the gas-phase dissociation BMe(NMe2)2 → B(NMe2)2 + CH3 was studied in CCSD(T)//ωB97X-D3(BJ) (remark: not checked against measurements), where its bond dissociation energy at 0 K equals 4.27 eV.
Within r2SCAN, diffusion of the Ti self-interstitial along the Σ5 (210)[001] symmetric tilt grain boundary in rock-salt TiN (remark: not checked against measurements) is found to have a migration barrier (along [001]) of 0.40 eV, a migration barrier (along [1-20]) of 2.92 eV, a migration barrier in the easiest direction minus the bulk's of 0.25 eV and a migration barrier in the easiest direction minus the bulk's, plus the segregation energy of -8.01 eV.
Within transition-state theory on r²SCAN+rVV10, the reaction N-SiH2(NHtBu)* + N → N-SiH(NHtBu)* + NH (hydrogen abstraction by a radical; following N-H* + SiH2(NHtBu)2 → N-SiH2(NHtBu)* + tBuNH2; the grafted Si is bonded to one NH of the surface) on β-phase Si3N4(0001) at coverages of 6.0 NH2 nm⁻² and 6.0 NH nm⁻² (periodic cell with a 1.50 nm² cross section) (remark: not checked against measurements) is found to have a log10 of the rate constant of crossing the barrier in s⁻¹ (from the adsorbed state, 300 °C) of 9.5.
Within binary-encounter-Bethe (BEB) theory on G0W0 levels//ωB97X-D3(BJ), gaseous AlBr3 (name: aluminium tribromide) (remark: this method missed its lab check) is found to have a peak total electron-impact ionization cross section of 15.1 Å².
Within harmonic transition-state theory on optB88-vdW//rev-vdW-DF2, HCN* → CH* + N* on Ir(111) with 3.9 × 10¹⁴ N atoms/cm² present beforehand (simulation cell of 1.03 nm² in the surface plane) (remark: the same calculation in rev-vdW-DF2 missed its lab check on clean surfaces' barriers; the barrier may be too high, as the path starts above the reactants' lowest state; the layer rearranges into a higher form than its reference, and a lower one may exist) is found to have a log10 of the forward rate constant in s⁻¹ (200 °C) of -3.5, a log10 of the forward rate constant in s⁻¹ (300 °C) of -0.9, a log10 of the forward rate constant in s⁻¹ (400 °C) of 1.0 and a log10 of the backward rate constant in s⁻¹ (300 °C, per site at unit coverages) of -0.9.
Within r²SCAN+rVV10, one H2 molecule on free-standing monolayer 1H-MoS2 with a vacancy of one Mo and three of its S neighbours (cut from the upper face) (physisorbed above the sheet, at its energy minimum) (remark: the defect has reconstructed, with an atom moved to another site) is found to have a H-H bond length in the molecule of 0.745 Å, a largest displacement of an atom of the sheet of 0.01 Å and a net spin moment of 0.00 μB.
A defect pair of an arsenic atom occupying a nitrogen lattice site and a zinc atom occupying a gallium lattice site in wurtzite gallium mononitride (charge 0, spin 1/2, about Cs symmetry, nucleus: Ga with 4 N at 1.93 to 1.95 Å, 5.0 Å from the atom with the most spin, mean of 2 alike) was studied in HSE06 (remark: the isotropic part lacks core polarization), where its isotropic ⁶⁹Ga hyperfine coupling a equals 10.1 MHz and its axial ⁶⁹Ga hyperfine coupling b (A∥ = a + 2b) equals 2.03 MHz.
Within HSE06 on r²SCAN geometries, an O atom (bonded to 2 Ga and 1 Zn; 3.19 Å from the defect) at an O vacancy (charge +2; the missing O was bonded to 1 In and 2 Ga; nearest metals Ga at 2.1 Å, Ga at 2.3 Å, In at 3.2 Å, In at 3.4 Å and Ga at 3.5 Å) in amorphous In-Ga-Zn oxide (In:Ga:Zn = 1:2:1) (remark: such values missed their lab check; a learned potential made the glass; the structure isn't a minimum in HSE06; includes a lasting rearrangement of the glass) is found to have a quadrupole coupling C_Q of ¹⁷O of 6.22 MHz.
An O atom (neighbours Ga at 1.96 Å (which has 5 O), Ga at 1.96 Å (5 O), In at 2.22 Å (5 O)) in amorphous In-Ga-Zn oxide (In:Ga:Zn = 1:4:1) (defect-free, quenched sample 1, 1 eV broadening, energy scale calibrated to ZnO's measured peak) was studied in r²SCAN with half a core hole (remark: such values missed their lab check; a learned potential made the glass), where its onset of the O K-edge absorption (where the cross-section reaches 0.25 Mb) equals 531.41 eV, its centroid of the O K-edge absorption (over 528 to 548 eV) equals 538.66 eV, its peak energy of the O K-edge absorption (1st of 2 peaks) equals 534.6 eV and its peak energy of the O K-edge absorption (2nd of 2 peaks) equals 539.0 eV.
Within r2SCAN, Li on Ta's site in Ta3N5 (space group Cmcm) (on the 4c site with 6 N neighbours at a mean 2.08 Å) is found to have a Bader charge of the Li atom (defect charge +2) of 0.88 e, a Bader charge of the Li atom (defect charge +1) of 0.89 e and a Bader charge of the Li atom (defect charge -4) of 0.90 e.
Within r2SCAN, 4H-SiC (space group P6₃mc) with 1.56% of the C atoms replaced by Cd (7.6×10²⁰ cm⁻³) (neutral dopant in a periodic supercell, hexagonal site with 4 Si neighbors, undoped r2SCAN lattice parameters, 3m site symmetry, without SOC) (remark: not checked against measurements) is found to have a calculated mean energy of the second-lowest minority-spin Cd p level in the gap (above the valence band edge) of 2.44 eV, a calculated bottom of the second-lowest minority-spin Cd p level in the gap (above the valence band edge) of 2.18 eV, a calculated top of the second-lowest minority-spin Cd p level in the gap (above the valence band edge) of 2.66 eV, a filling of the second-lowest minority-spin Cd p level in the gap of 0.0 % and a share on Cd of the second-lowest minority-spin Cd p level in the gap of 28 %.
A Cl atom (bonded to Ta; Cl-Ta 2.43 Å) of intact adsorbed TaCl5 on clean (111) surface of aluminum (surface concentration Γ = 0.91 nm⁻²) was studied in r²SCAN+rVV10, where its height above the adsorbate-free surface's top heavy atom equals 2.7 Å.
Within LAK on r²SCAN geometries, an In atom (bonded to 6 O; 3.60 Å from the defect) at interstitial H (charge -1; as a hydroxyl; nearest metals In at 2.5 Å, In at 2.6 Å, In at 2.6 Å, Ga at 2.7 Å and Zn at 3.0 Å) in amorphous phase of In-Ga-Zn-O with 5:1:3 cation stoichiometry (remark: such values missed their lab check, which had only other elements; a learned potential made the glass; it may ionize in a larger cell; metals trap two of the electrons, and in HSE06 such forms are almost never as stable as charge +1) is found to have a quadrupole coupling C_Q of ¹¹⁵In of -265 MHz.
A surface N atom (bonded to 2 H and Hf, and to Cl of the adsorbate; 0.5 Å above the adsorbate-free surface's top heavy atom) beside intact adsorbed Cl2 on aminated monoclinic HfO2(001) with 3.8 × 10¹⁴ cm⁻² bridging NH2 and 3.8 × 10¹⁴ cm⁻² bridging OH (surface concentration Γ = 0.95 nm⁻²) was studied in HSE06 ΔSCF on r²SCAN+rVV10 geometries (remark: its lab check passed, but had no case like this; the surface is metastable, as it has a lower form; at best metastable, as a reacted form is lower; a bond of the surface opens), where its core-level N 1s binding energy (from the vacuum level of the adsorbate-free surface, calibrated to one measured line) equals 402.87 eV.
Within LC-ωPBE, a near-interface Si dangling bond with three N back-bonds at Si3N4 on both polar faces of Al0.25Ga0.75N (1.0 Å into the amorphous Si3N4 from interface 2, the N face, (000-1), of Al0.25Ga0.75N against Si3N4, total charge 0, reaction: Si• + HF → Si-F + H) (remark: one path at one site in one model; not checked against measurements) is found to have a reaction energy from separated reactants to separated products of -0.82 eV.
Within HSE06, a defect pair of an aluminum atom occupying a hafnium lattice site and a nitrogen atom occupying an oxygen lattice site in ordered Hf0.5Zr0.5O2 (space group Pc) (polar orthorhombic phase, Hf and Zr in alternate (001) planes, charge +1, spin 1/2, on the O site with 2 Hf and 1 Zr at a mean 2.11 Å, about C1 symmetry, nucleus: O with 1 N at 1.40 Å, 1 Hf at 2.15 Å and 1 Zr at 2.29 Å, 1.4 Å from the atom with the most spin) is found to have a principal ¹⁷O hyperfine value (smallest in size) of 9.14 MHz, a principal ¹⁷O hyperfine value (middle in size) of 12.9 MHz, a principal ¹⁷O hyperfine value (largest in size) of -46.7 MHz and a core-polarization part of the isotropic ¹⁷O hyperfine coupling of 13.3 MHz.
the aqueous cleavage of the Ge-Ge bond of Ge(OH)2F-GeH3 (a cluster model of germanium) by HF (3 further explicit waters, etchant at 1 mol/L, an alternative to the lowest path found, associative path) was studied in ωB97M-V/SMD//B3LYP-D4 (remark: this method missed its lab check; the vibrations don't confirm a saddle; ωB97M-V's barriers for Ge and SiGe are far above those from measured etch rates), where its Gibbs energy barrier at 25 °C (largest rise from the reactants or any minimum reached first) equals 176.5 kJ/mol.
Within r²SCAN+rVV10, the reaction O-H* + [Cu(iPr-amd)]2 → O-Cu2(iPr-amd)* + HiPr-amd (first ligand exchange; iPr-amd = N,N'-diisopropylacetamidinato) on hydroxylated α-cristobalite SiO2(101) (single silanols, 4.9 OH/nm²) (periodic cell with a 1.63 nm² cross section) is found to have a highest occupied level of the slab (before the step, relative to vacuum) of -8.31 eV, a lowest unoccupied level of the slab (before the step, relative to vacuum) of -1.60 eV and a change in the cell's outward dipole (at the transition state, from the surface before the step) of 1.10 e Å.
Within ωB97X-D3(BJ), the gas-phase oxidative addition NbCp(CO)3 + CH3OH → NbH(CH3O)Cp(CO)3 is found to have an activation entropy at 298 K and 1 bar (from separated reactants, singlet path) of -169.8 J/(mol K) and a zero-point contribution to the activation enthalpy (from separated reactants, singlet path) of -9.0 kJ/mol.
Within ωB97M-V/SMD//B3LYP-D4, the intermediate in the aqueous oxidation of the Ge-Ge bond of Ge(OGeH3)2(GeH3)-GeH3 (a cluster model of germanium under its native oxide) by H2O2 (3 further explicit waters, etchant at 1 mol/L, multistep oxidation; at this point: adduct) is found to have a Ge-Ge Wiberg bond order (bond to the leaving group) of 0.91, an intrinsic atomic orbital charge on the central Ge of 0.89 e and an intrinsic atomic orbital charge on the leaving Ge of 0.24 e.
the gas-phase ion-pair formation e⁻ + CrCp(OH) → Cr(OH)⁺ + Cp⁻ + e⁻ was studied in B2GP-PLYP-D3(BJ)//ωB97X-D3(BJ) (remark: not checked against measurements), where its thermochemical threshold energy at 0 K equals 9.02 eV.
C on N's site with added H near the interface of Si3N4 on the polar faces of GaN (at a depth of 6.0 Å in GaN, measured from interface 2 between its N face (000-1) and Si3N4) was studied in r2SCAN (remark: one site in one model; not checked against measurements), where its binding energy (positive if bound) relative to interstitial H 4.9 Å into the GaN (Fermi level at the VBM of GaN) equals 0.45 eV, its binding energy (positive if bound) relative to interstitial H 4.9 Å into the GaN (Fermi level at mid-gap of GaN) equals 0.45 eV and its binding energy (positive if bound) relative to interstitial H 4.9 Å into the GaN (Fermi level at the CBM of GaN) equals 0.45 eV.
AlP (F-43m) at a substitutional C doping level of 7.6×10²⁰ cm⁻³ (P-site dopant fraction x = 3.12%) (neutral dopants arranged periodically, fixed undoped r2SCAN cell, without spin-orbit interaction) was studied in HSE06 on r²SCAN geometries (remark: this method missed its lab check), where its calculated change in the band gap on doping (between the host-like band edges) equals -0.035 eV.
Within HSE06, Bi on In's site in InAlP2 (space group P-4m2) is found to have a zero phonon line (electron capture at charge +1) of 1.31 eV, a relaxation energy (electron capture at charge +1) of 0.22 eV, a mean phonon energy (electron capture at charge +1) of 40 meV, a lower bound on the Huang Rhys factor (electron capture at charge +1) of 5.4, a classical barrier to nonradiative capture (electron capture at charge +1) of 1.40 eV and an emission peak if radiative (electron capture at charge +1) of 1.10 eV.